When the reaction Ir(C2H4)2(acac)* + O* → Ir(CH3C(O)CHC(CH2)O)(C2H4)2* + OH* on Ir(100) (acac: acetylacetonate) is calculated with harmonic transition-state theory on rev-vdW-DF2 (remark: this method missed its lab check on barriers), the 200 °C forward rate constant per site at unit coverages, log10(k/s⁻¹) is 6.1, the 300 °C forward rate constant per site at unit coverages, log10(k/s⁻¹) is 7.0 and the 400 °C forward rate constant per site at unit coverages, log10(k/s⁻¹) is 7.7. We ran harmonic transition-state theory on optB88-vdW//rev-vdW-DF2 on the reaction Rh(acac)(cod)* → Rh(CH3C(O)CHC(CH2)O)(cod)* + H* on Rh(211) precovered with 11.2 H per nm² (1.78 nm² cell, acac: acetylacetonate, cod: 1,5-cyclooctadiene) (remark: the same calculation in rev-vdW-DF2 missed its lab check on clean surfaces' barriers; may be too fast, as any rise to the separated fragments isn't counted) and found that its log10 k_fwd (s⁻¹) at 200 °C is 8.7, its log10 k_fwd (s⁻¹) at 300 °C is 9.4 and its log10 k_fwd (s⁻¹) at 400 °C is 9.9.